| formula | case | functional | remark | result |
|---|---|---|---|---|
| bare Ge(100), with buckled dimers (p(2×2)) | etch step (*Ge)2(*GeF)GeF → (*Ge)2GeF2 + *Ge (F moving from its neighbour; once the site has reacted with 1 F2), 1.28 nm² cell | RPBE//r2SCAN+rVV10 | r2SCAN+rVV10 missed its lab check on barriers | activation barrier 1.34 eV; reverse barrier 0.19 eV |
| Si(111) with H termination away from the reaction site | reaction Br* + H* → HBr(g) (recombinative desorption) at two neighbouring top atoms (Si-Br and Ge-H), slab model with a 1.15 nm² lateral cell | r2SCAN+rVV10 | this method missed its lab check on barriers; a state with two lone dangling bonds may have a lower, spin-polarized form; the saddle may be that of another motion | activation barrier 2.70 eV; reverse barrier (from the adsorbed products) 0.05 eV; overall barrier (largest rise from any state to a later one, desorption included) 3.01 eV |
| Si(100)-(2×1) with H-Si-Si-H surface dimers (one H per dimer atom) | reaction Si-H* + SiH3Cl → Si-SiH3* + HCl, 1.18 nm² of surface per supercell | HSE06-D3(BJ)//r2SCAN+rVV10 | r2SCAN+rVV10 missed its lab check on barriers | activation barrier (from the adsorbed state) 1.83 eV; transition-state energy (relative to the separated reactants) 1.44 eV |
| bare GaN(10-10) | etch step *Ga + *NH2 + HF(g) → *Ga-F + NH3(g) (HF turning NH2 into NH3; once the site has reacted with 2 HF), 0.99 nm² cell | HSE06-D3(BJ)//r2SCAN+rVV10 | not checked against measurements | activation barrier (from the adsorbed state) 1.86 eV; transition-state energy (relative to the separated reactants) 0.99 eV; reverse barrier (from the adsorbed products) 0.95 eV |
| amorphous Al2O3 with 7.2 OH per 100 Å² of surface | reaction C2H5O* + H* → EtOH at a full inhibitor layer of ethanol (bound by EtOH + OH* → C2H5O* + H2O; 5.4 per nm²), 1.11 nm² of surface per supercell | optB88-vdW//r2SCAN+rVV10 | r2SCAN+rVV10 missed its lab check on layers' densities and losses; one patch of a glass that a learned potential made; the slab has a lower form | activation barrier 0.26 eV; reaction energy (to the adsorbed products) 0.00 eV; reaction energy (to the separated products) 0.88 eV; desorption energy of the gaseous product 0.88 eV |
| clean IrO2(110) surface | etch step *Ir + *OH + HCl(g) → *Ir-Cl + H2O(g) (HCl turning OH into H2O; once the site has reacted with 1 HCl), periodic surface cell, 1.20 nm² in area | r2SCAN+rVV10 | not checked against measurements; no saddle was found | activation barrier (from the start of the path) 0.00 eV |
| a-SiO2 with an areal fluorine density of 4.1×10¹⁴ cm⁻² | etch step (*O)2SiF2 + Cl(g) → (*O)SiClF2 + *O• (Cl• breaking the Si-O back bond, from the Si side; once the site has reacted with 1 HF), 1.45 nm² cell, Si site starting with 1.56 and 1.57 Å bonds to F and 1.60 and 1.60 Å bonds to O | ωB97M-V//r2SCAN+rVV10 with a CCSD(T) cluster correction | this method missed its lab check on barriers; one patch of a glass that a learned potential made; one site of one small amorphous model; semilocal DFT tends to lower or remove radicals' barriers; the surface is metastable, as it has a lower form | activation barrier (from the adsorbed state) 1.67 eV; reverse barrier 0.12 eV; overall barrier (largest rise from any state to a later one) 1.67 eV |
| native oxide of tungsten, modeled as amorphous WO3 with 4.1 OH per nm² | reaction O-H* + MoCl5 → O-MoCl4* + HCl, 1.46 nm² of surface per supercell | r2SCAN+rVV10 | this method missed its lab check on barriers; a lower path may exist; one patch of a glass that a learned potential made | activation barrier (from the adsorbed state) 1.23 eV; transition-state energy (relative to the separated reactants) -0.20 eV |
| bare Ti(0001) | etch step CHF3(g) → CHF (on 3 Ti) + 2 F (each on 3 Ti) (CHF3 breaking its C-F bond), 1.19 nm² cell | rev-vdW-DF2//r2SCAN+rVV10 | not checked against measurements; its electronic state is in doubt; r2SCAN+rVV10's magnetism here may be an artefact | activation barrier (from the adsorbed state) 0.31 eV; transition-state energy (relative to the separated reactants) 0.13 eV; reverse barrier 6.96 eV; overall barrier (largest rise from any state to a later one) 0.31 eV |
| fluorinated (-111) facet of m-HfO2 carrying 18.3 F per square nanometre | ligand transfer F* + AlH(CH3)2 → H* + AlF(CH3)2, which hands H to a top Hf atom (originally bonded to 5 F and 3 O), periodic surface cell, 1.31 nm² in area | r2SCAN+rVV10 | this method missed its lab check on barriers; a lower path may exist; other bonds change too; the starting site has a lower form; the surface is metastable, as it has a lower form | activation barrier (from the adsorbed state) 1.10 eV; transition-state energy (relative to the separated reactants) -0.68 eV; reverse barrier (from the adsorbed products) 1.75 eV; overall barrier (largest rise from any state to a later one, desorption included) 2.45 eV |
| β-phase Si3N4 (0001) surface functionalized with NH2 at 6.0 groups/nm² and NH at 6.0 groups/nm² | etch step (*N)2(*NH)Ge(NH2) + HF(g) + H2O(g) → (*N)2(*NH)GeF + H2O(g) + NH3(g) (HF replacing NH2, with H2O as the proton's relay; Ge in place of the reacting Si atom), simulation box with 1.50 nm² in-plane area | r2SCAN+rVV10 | this method missed its lab check on barriers | activation barrier (from the adsorbed state) 0.77 eV; transition-state energy (relative to the separated reactants) -0.64 eV; reverse barrier (from the adsorbed products) 0.82 eV; overall barrier (largest rise from any state to a later one, desorption included) 0.80 eV |
| 6-coordinate surface site on α-AlF3(01-12) | ligand transfer F* + HCl → Cl* + HF, which hands Cl to a top Al atom (originally bonded to 6 F), periodic surface cell, 1.92 nm² in area | RPBE//r2SCAN+rVV10 | r2SCAN+rVV10 missed its lab check on barriers; a higher saddle may lie on the way; a lower path may exist; the barrier may be largely the molecule's release from another site; the saddle may be that of another motion | activation barrier (from the adsorbed state) 0.98 eV; transition-state energy (relative to the separated reactants) 0.61 eV; reverse barrier (from the adsorbed products) 1.01 eV; overall barrier (largest rise from any state to a later one, desorption included) 0.98 eV |